Computed values

| crystal | system | theory | remark | quadrupole coupling C_Q of ¹⁷O [MHz] |
|---|---|---|---|---|
| InGaZnO<sub>4</sub> (amorphous) | O atom (bonded to 2 In and 1 Ga; 2.96 Å from the defect) at interstitial H (charge -1; as a hydroxyl; nearest metals Ga at 2.4 Å, Ga at 2.5 Å, Ga at 2.7 Å, In at 2.8 Å and Ga at 2.9 Å) | LAK on r²SCAN geometries | such values missed their lab check; a learned potential made the glass; it may ionize in a larger cell; metals trap two of the electrons, and in HSE06 such forms are almost never as stable as charge +1 | 4.93 |